Calculated properties

compound, case, theory, remark, result
clean Cu(111), "bis(ethylcyclopentadienyl)ruthenium adsorbed on a full inhibitor layer of butylsilane (bound by SiH3(nBu) → SiC4H11* + ½ H2; 6.1 per nm²), less one molecule per cell,, 1.48 nm² surface unit cell", r2SCAN+rVV10, -, min. d(H···H) between adsorbate and inhibitor 2.13 angstrom; elevation of the precursor's Ru above the highest non-hydrogen atom of the undisturbed layer 2.4 angstrom; q_Bader of the adsorbed molecule 0.00 e
a-HfO2 (6.7 OH/nm²), "(cyclopentadienyl)tris(dimethylamido)hafnium adsorbed on a full inhibitor layer of octylphosphonic acid (bound by OctPO3H2 + OH* → PC8H17O3* + H* + H2O; 5.0 per nm²), less one molecule per cell,, 1.19 nm² surface unit cell", r2SCAN+rVV10, one patch of a glass that a learned potential made; the reference layer relaxed to a lower form, min. d(H···H) between adsorbate and inhibitor 2.19 angstrom; elevation of the precursor's Hf above the highest non-hydrogen atom of the undisturbed layer 0.7 angstrom; q_Bader of the adsorbed molecule 0.02 e
a-SiO2 (4.1 OH/nm²), "tetrakis(dimethylamido)molybdenum adsorbed on a full inhibitor layer of bis(dimethylamino)dimethylsilane (bound by SiMe2(NMe2)2 + H* → SiC4H12N* + C2H7N; 2.1 per nm²), less one molecule per cell,, 1.45 nm² surface unit cell", r2SCAN+rVV10, one patch of a glass that a learned potential made; the reference layer relaxed to a lower form; the slab has a lower form, min. d(H···H) between adsorbate and inhibitor 2.18 angstrom; elevation of the precursor's Mo above the highest non-hydrogen atom of the undisturbed layer 1.3 angstrom; q_Bader of the adsorbed molecule 0.01 e
clean (100) surface of TiN, "bis(ethylcyclopentadienyl)ruthenium adsorbed on a full inhibitor layer of phenylphosphonic acid (bound by PhPO3H2 → PC6H6O3* + ½ H2; 4.5 per nm²), less one molecule per cell,, 1.78 nm² surface unit cell", r2SCAN+rVV10, -, min. d(H···H) between adsorbate and inhibitor 2.23 angstrom; elevation of the precursor's Ru above the highest non-hydrogen atom of the undisturbed layer 2.0 angstrom; q_Bader of the adsorbed molecule 0.01 e
amorphous MoO3 with 4.1 OH per nm² (a model of molybdenum's native oxide), "bis(ethylcyclopentadienyl)ruthenium adsorbed on a full inhibitor layer of butanethiol (bound by BuSH + OH* → C4H9S* + H2O; 4.1 per nm²), 1.46 nm² cell", r2SCAN+rVV10, one patch of a glass that a learned potential made, min. d(H···H) between adsorbate and inhibitor 2.14 angstrom; elevation of the precursor's Ru above the highest non-hydrogen atom of the undisturbed layer 0.4 angstrom; q_Bader of the adsorbed molecule 0.01 e
clean Ru(0001), "bis(cyclopentadienyl)dimethylhafnium adsorbed on a full inhibitor layer of acetic acid (bound by AcOH → C2H3O2* + ½ H2; 7.6 per nm²), 1.57 nm² surface unit cell", r2SCAN+rVV10, -, min. d(H···H) between adsorbate and inhibitor 2.13 angstrom; elevation of the precursor's Hf above the highest non-hydrogen atom of the undisturbed layer 4.5 angstrom; q_Bader of the adsorbed molecule 0.00 e